DFT results

Calculations on a Ca–Ti defect pair (CaAl–TiAl) in 2H-AlN (in its lowest form at each charge) with HSE (remark: not checked against measurements) yield a relaxation volume at charge +1, Fermi level at the top of the valence band of 14.6 Å³, a ΔV_rel (q = +1, EF = EC) of 21.6 Å³, a dE_f/dε_∥ ((001) biaxial strain, tension positive, charge state +1, EF = E_VBM) of -249 meV/%, a dE_f/dε for uniaxial stress ∥ [100] (ε > 0 in tension, q = +1, EF = E_VBM, min. over orientations) of -99 meV/% and an upper limit over orientations of the formation energy vs. tensile strain slope, uniaxial stress along [100], charge +1, Fermi energy at the valence band edge of -82 meV/%.
Calculations on an O atom (bonded to 4 In at 2.12 to 2.29 Å) in In2O3 in the amorphous state (defect-free, quenched sample 6) with HSE06 on r2SCAN geometries (remark: such values missed their lab check; a learned potential made the glass; the sign means little, as η is near 1) yield a NQCC C_Q for ¹⁷O of 1.89 MHz.